DFT results

interstitial O at the metastable form of the Σ5 (310)[001] symmetric tilt grain boundary in θ-CuAl2 (solute coverage of one atom per 0.91 nm²) was studied in r2SCAN (remark: not checked against measurements; a lower structure may exist), where its energy of the solute at its most stable segregation site minus that at an interstitial site in bulk CuAl2 equals -0.35 eV.